{"formula": "AuPt2Mg3", "sg": "#123", "case": "V_Au[0], simulation box of 54 atoms", "xc": "r2SCAN+SOC", "remark": "doubtful", "density of states within about 0.4 eV of the Fermi level [states/eV per atom]": 0.247}
{"formula": "SnPtTi6", "sg": "#200", "xc": "rev-vdW-DF2", "density of states within about 0.4 eV of the Fermi level [states/eV per atom]": 1.210}
{"formula": "MnPd9Ag2", "sg": "P4/mmm", "case": "Cu substituting for Pd (site 1 of 4), 1 in 18", "xc": "DFT-PBEsol", "density of states within about 0.4 eV of the Fermi level [states/eV per atom]": 0.911, "spin polarisation near the Fermi level [%]": 4.55, "net spin moment of the cell [μB]": 9.53, "largest spin moment on one atom [μB]": 3.854}
{"formula": "B2 CoFe", "sg": "Pm-3m", "case": "In substituting for Fe, 1 in 16", "xc": "DFT (LDA)", "density of states within about 0.4 eV of the Fermi level [states/eV per atom]": 1.016, "spin polarisation near the Fermi level [%]": -64.28, "net spin moment of the cell [μB]": 65.56, "largest spin moment on one atom [μB]": 2.592}
{"formula": "YGa6Al", "sg": "P4/mmm", "xc": "r2SCAN+SOC", "density of states within about 0.4 eV of the Fermi level [states/eV per atom]": 0.367}
{"formula": "InPdPtY", "sg": "#186", "case": "V_Pt[0], simulation box of 32 atoms", "xc": "optB88-vdW", "density of states within about 0.4 eV of the Fermi level [states/eV per atom]": 0.533}
{"formula": "Hg2AgPd4Ta2", "sg": "#12", "xc": "DFT (r2SCAN)", "density of states within about 0.4 eV of the Fermi level [states/eV per atom]": 0.593}
{"formula": "Cr3Si-type Nb3Si", "case": "Bi_Si, dopant: Bi, 6.25%", "xc": "HISS", "density of states within about 0.4 eV of the Fermi level [states/eV per atom]": 0.729}
{"formula": "Ag2Au9Mn", "sg": "#123", "case": "Mn_Au[0] (site 3 of 4), simulation box of 24 atoms", "xc": "DFT (r2SCAN)", "remark": "not the ground state", "density of states within about 0.4 eV of the Fermi level [states/eV per atom]": 0.300, "spin polarisation near the Fermi level [%]": -9.50, "net spin moment of the cell [μB]": 13.67, "largest spin moment on one atom [μB]": 4.459}
{"formula": "delafossite CoPdO2", "sg": "#166", "case": "Bi_Co, dopant: Bi, 25%", "xc": "DFT (r2SCAN)", "density of states within about 0.4 eV of the Fermi level [states/eV per atom]": 0.469}
{"formula": "Ni5SiAs", "sg": "#123", "case": "P_As, 1/4 substitution", "xc": "DFT (r2SCAN)", "density of states within about 0.4 eV of the Fermi level [states/eV per atom]": 0.510}
{"formula": "Ga2Pt2Ba", "sg": "#139", "xc": "OFR2", "density of states within about 0.4 eV of the Fermi level [states/eV per atom]": 0.539}